First-principles data

Formula	Symmetry	System	Theory	Result
ordered Ti0.75Hf0.25Zn	P4/mmm, #123	-	DFT (PBEsol)	lowest Γ-point phonon frequency excluding acoustic modes (imaginary reported as negative) 83.75 1/cm
CaAgRhH6	F-43m	+0.75% uniaxial strain along [001]	r2SCAN meta-GGA	lowest Γ-point phonon frequency excluding acoustic modes (imaginary reported as negative) 49.47 1/cm; orientationally averaged electronic relative permittivity ε_r,∞ 5.080; isotropically averaged refractive index n(λ → ∞) 2.254; Δn (n_e − n_o) 0.004
Hf5Cd	P4/mmm, #123	under uniaxial strain of +1% in the [100] direction	SevenNet-l3i5 (machine-learned potential)	lowest Γ-point phonon frequency excluding acoustic modes (imaginary reported as negative) 39.15 1/cm
ordered Sr0.25Ca0.75O	Pm-3m, #221	(001)-plane biaxial strain: +2%	DFT (PBEsol)	lowest Γ-point phonon frequency excluding acoustic modes (imaginary reported as negative) 132.8 1/cm; orientationally averaged electronic relative permittivity ε_r,∞ 3.862; isotropically averaged refractive index n(λ → ∞) 1.965; Δn (n_e − n_o) 0.007
Cs4RbCuO2Te	P4/mmm, #123	sheared by +2.25% between the [110] and [001] axes	DFT (PBEsol)	lowest Γ-point phonon frequency excluding acoustic modes (imaginary reported as negative) 27.13 1/cm
ordered LiCl0.75Br0.25	Pm-3m, #221	(001)-plane biaxial strain: +1.2%	HSE06 hybrid DFT	lowest Γ-point phonon frequency excluding acoustic modes (imaginary reported as negative) 68.43 1/cm
Ba2NF	R-3m, #166	(0001)-plane biaxial strain: +2.4%	DFT (PBEsol)	lowest Γ-point phonon frequency excluding acoustic modes (imaginary reported as negative) -42.06 1/cm
Li4CuNBrCl	Imm2, #44	-	r2SCAN meta-GGA	lowest Γ-point phonon frequency excluding acoustic modes (imaginary reported as negative) 88.11 1/cm; orientationally averaged electronic relative permittivity ε_r,∞ 4.069; isotropically averaged refractive index n(λ → ∞) 2.017